Ge3Si8C (Cm), neutral vacancy on the germanium sublattice (next to 1 C), 36 atoms/cell; DFT (PBEsol); density of states within about 0.4 eV of the Fermi energy: 0.181 states/eV per atom
Ca3Pd2Ga3Ge (P31m); MS-B86bl; density of states within about 0.4 eV of the Fermi energy: 0.385 states/eV per atom
FeCoNiAu3 (Pm); DFT (PBEsol); volume: 14.0 Å³ per atom
PbBrI (R-3m), neutral bromine self-interstitial, 24-atom supercell, referenced to the pure elements; r2SCAN+D3(BJ); ΔEf: 0.62 eV